Calculated properties

## cobalt nickel silicide Co2NiSi6 (I4/mmm), (100) face, film thickness 7.6 Å
r2SCAN+rVV10 results
DOS near EF (about ±0.2 eV): 0.495 states/eV per atom

## magnesium manganese germanide MgMnGe (P4/nmm), (100) face, film thickness 3.9 Å
vdW-DF-C09 results
DOS near EF (about ±0.2 eV): 0.763 states/eV per atom
degree of spin polarisation around EF: -6.03 %
largest atomic spin magnetic moment: 3.380 Bohr magnetons

## ordered W0.5Mo0.5Si2, (010)-oriented film, thickness ≈ 8 Å, indexed as {001} in the underlying tetragonal cell, As substituted for the outermost Si
DFT (PBEsol) results
remark: doubtful
DOS near EF (about ±0.2 eV): 0.778 states/eV per atom

## vanadium tin sulfide VSn2S6 (C2/m)
DFT (PBE) results
DOS near EF (about ±0.2 eV): 0.419 states/eV per atom
degree of spin polarisation around EF: 83.88 %
largest atomic spin magnetic moment: 1.070 Bohr magnetons

## hafnium tungsten oxide HfWO4 (Cmmm), (010) face, film thickness 3.5 Å
r2SCAN meta-GGA results
DOS near EF (about ±0.2 eV): 0.456 states/eV per atom

## titanium niobium carbide TiNbC2 (R-3m), (10-10) face, film thickness 3.6 Å
DFT (PBEsol) results
DOS near EF (about ±0.2 eV): 0.386 states/eV per atom

## iridium cobalt nickel silicide IrCoNiSi6 (P3m1), (11-20) face, film thickness 3.9 Å
DFT (PBEsol) results
DOS near EF (about ±0.2 eV): 0.434 states/eV per atom

## Ti2NbCN2 (P-3m1), (10-10) surface, 7.9 Å film
DFT (PBE) results
DOS near EF (about ±0.2 eV): 0.391 states/eV per atom

## Si4CGe3 (Cm), (010) surface, 9.2 Å film
DFT-LDA results
DOS near EF (about ±0.2 eV): 0.265 states/eV per atom

## platinum copper gallium arsenide PtCuGaAs (P3m1), (11-20) face, film thickness 3.8 Å
DFT (PBE) results
DOS near EF (about ±0.2 eV): 0.534 states/eV per atom

## ordered In0.5Ga0.5Te (R-3m), (11-20) face, film thickness 6.3 Å
RPBE results
DOS near EF (about ±0.2 eV): 0.301 states/eV per atom

## WC-type MoC, (11-20) face, film thickness 8.8 Å
DFT-LDA results
DOS near EF (about ±0.2 eV): 0.449 states/eV per atom

## TaNbAsP (Imm2)
DFT (PBE) results
DOS near EF (about ±0.2 eV): 0.161 states/eV per atom
mean Fermi velocity ⟨vF⟩: 3.498 10⁵ m/s

## RuNi intermetallic (R-3m), (10-10) face, film thickness 3.7 Å
DFT (PBE) results
DOS near EF (about ±0.2 eV): 2.015 states/eV per atom

## ordered TiSe0.5S0.5 (Imm2), (100) face, film thickness 8.2 Å
rev-vdW-DF2 results
DOS near EF (about ±0.2 eV): 0.794 states/eV per atom

## corundum V2O3 (R-3c), (0001) surface, 4.7 Å film
DFT (PBEsol) results
DOS near EF (about ±0.2 eV): 0.722 states/eV per atom
degree of spin polarisation around EF: 65.45 %

## magnesium tin arsenide Mg2Sn2As3 (R3m), (11-20) face, film thickness 4.0 Å
DFT (PBE) results
remark: doubtful
DOS near EF (about ±0.2 eV): 0.189 states/eV per atom

## zirconium nickel phosphide Zr2NiP (P21/m), (010) face, film thickness 3.6 Å
DFT (PBE) results
DOS near EF (about ±0.2 eV): 1.240 states/eV per atom

## HfSnSe2Te2 (Pm), nanosheet, 1L nanosheet
rev-vdW-DF2 results
DOS near EF (about ±0.2 eV): 0.209 states/eV per atom

## MnCoPd2 intermetallic (Pmmm), (110) face, film thickness 4.4 Å
DFT (PBE) results
DOS near EF (about ±0.2 eV): 1.078 states/eV per atom
degree of spin polarisation around EF: -63.37 %
largest atomic spin magnetic moment: 3.975 Bohr magnetons

## ordered Zr0.5Ti0.5Si2 (F222)
DFT-LDA results
DOS near EF (about ±0.2 eV): 0.357 states/eV per atom

## nickel germanide NiGe, (001)-oriented film, roughly 12 angstroms thick
DFT (PBEsol) results
DOS near EF (about ±0.2 eV): 0.459 states/eV per atom

## B20 PtAl, (001) face, film thickness 4.9 Å
DFT (PBE) results
DOS near EF (about ±0.2 eV): 0.397 states/eV per atom

## CoPtAgAl intermetallic (F-43m)
r2SCAN meta-GGA results
remark: doubtful
DOS near EF (about ±0.2 eV): 0.434 states/eV per atom
largest atomic spin magnetic moment: 1.743 Bohr magnetons